First-principles data

Zn interstitial in a-Al2SiO5, most stable site in each amorphous cell, cell-averaged | r2SCAN+rVV10 on r2SCAN geometries (remark: not checked against measurements; a learned potential made the glass) | E(+2/0) - E_VBM: 2.77 eV
polar o-ZrO2 co-doped on the cation sublattice with Y (6.25%) and Nb (6.25%), (001) film, 0% biaxial strain, Zr28Y2Nb2O64 SQS cell, homogeneous polarization switching with polar and spacer layers interchanged | DFT-LDA (remark: the same calculation in r2SCAN+rVV10 missed its lab check; real films switch at far lower fields) | Ec,int from the path's maximum slope, forward direction: 8.4 MV/cm | intrinsic coercive field from the maximum slope of the switching path, backward: 9.5 MV/cm
clean Mo(110), tricarbonyl(trimethylenemethane)ruthenium adsorbed on a full inhibitor layer of pyridine (bound by pyridine → C5H4N* + ½ H2; 4.6 per nm²), less one molecule per cell,, lateral cell area 1.54 nm², under 10 Pa of gas | transition-state theory on r2SCAN+rVV10 (remark: not checked against measurements; with estimated vibrations) | base-10 logarithm of the equilibrium fractional coverage of the intact adsorbate at 250 °C, without reactions: -8.8
(2×1)-reconstructed Si(100) with one H on every dimer atom after H→I exchange of 5.1 per nm², removal of one surface atom as SiI(g), 1.18 nm² supercell | r2SCAN+rVV10 (remark: not checked against measurements; an upper bound) | minimum removal energy over the sites sampled, any ligands coming from the surface: 6.11 eV
gaseous tetrakis(diethylamido)zirconium (Zr(NEt2)4), C atom (bonded to 3 H and C; one of 8 alike), free gas-phase molecule | PBEsol ΔSCF on r2SCAN+rVV10 geometries (remark: its lab check passed, but lacked some of these elements) | carbon 1s ionisation energy referred to the vacuum level and calibrated against one measured line: 289.98 eV | ΔEB(C 1s) relative to C bound to 4 H in CH4(g): -0.86 eV
product complex of the vapor-phase ligand redistribution WOF4 + AlH(CH3)2 → WH(O)F3 + Al(CH3)2F, multiplicity = 1 | ωB97X-V | Al–F distance (bond formed in the reaction): 1.80 Å | MBO(Al–F) for the bond formed during the reaction: 0.65
Si–O bond cleavage in SiH3–OSiH3 (HSQ cluster model) by HF in aqueous solution, associative attack at 1 molar etchant, with 3 more water molecules included explicitly | ωB97M-V/SMD//B3LYP-D4 (remark: this method missed its lab check; in ωB97M-V/SMD it lies below a neighboring minimum, so is no barrier from that side) | Gibbs free energy of the first transition state (Si-F bond formation and 2 H transfers) relative to the separated reactants at 25 °C: 50.1 kJ/mol | ΔG(TS2, 2 H transfers) vs. separated reactants at 25 °C: 47.9 kJ/mol
clean TiN(100), reaction RuO4 → RuO3* + O* at a full inhibitor layer of butanethiol (bound by BuSH → C4H9S* + ½ H2; 5.6 per nm²), lateral cell area 1.78 nm², under 10 Pa of gas | transition-state theory on optB88-vdW//r2SCAN+rVV10 (remark: not checked against measurements; a surface atom is drawn up, over an unknown barrier; from a constrained structure, not a true saddle; other bonds change too; the inhibitors move aside, over an unknown barrier; the reference layer relaxed to a lower form; the top may be a constrained point on the way into the layer; with estimated vibrations) | log10 of the forward rate constant from the adsorbed state (s⁻¹) at 250 °C: -2.5